{"compound": "F adatom on Ru(0001) already carrying 23.6 B atoms/nm²", "system": "lateral cell area: 1.02 nm²", "method": "rev-vdW-DF2", "remark": "this method missed its lab check on clean surfaces; the surface itself rearranges; the layer rearranges into a lower form than its reference; the search may have missed a lower arrangement of the layer", "ΔE_ads (negative for stable adsorption) [eV]": -5.10, "change in adsorption energy relative to the clean surface (positive = weaker binding) [eV]": -0.82}
{"compound": "SiH4 adsorbed on chlorinated rutile TiO2(110), with 2.6 terminal Cl and 2.6 bridging Cl per nm²", "system": "coverage 0.87 per nm², intact", "method": "ωB97M-V//r²SCAN+rVV10", "remark": "not checked against measurements; depends on the slab's thickness; at best metastable, as a reacted form is lower in r2SCAN+rVV10", "binding energy to the surface (negative if bound) [eV]": -0.63}